Compound	Space group	System	Theory	Average volume per atom [Å^3/atom]
wurtzite manganese mononitride	-	+2% biaxial strain in the (0001) plane	CHGNet 0.3.0 (machine-learned potential)	9.9
NaLaHf2O6	Amm2	at 2 GPa	PBE	13.7
Hf2Ta3N5	R-3m	-	PBEsol	10.8
tetragonal CNb₂Si	P4/mmm, no. 123	-1% biaxial strain in the (001) plane	MACE-MPA-0 (machine-learned potential)	13.7